Simulation summary

DFT-HSE06 run on MnOF₂ (P2₁/c) finished: calculated E_gap = 1.98 eV
HSE06 + spin-orbit coupling run on NiGeS3 (C2/m), holes finished: Seebeck coefficient at 600 K and a carrier concentration of 1e+18 cm⁻³ = 671 μV K⁻¹, Seebeck coefficient at 600 K and a carrier concentration of 1e+19 cm⁻³ = 473 μV K⁻¹, Seebeck coefficient at 600 K and a carrier concentration of 1e+20 cm⁻³ = 277 μV K⁻¹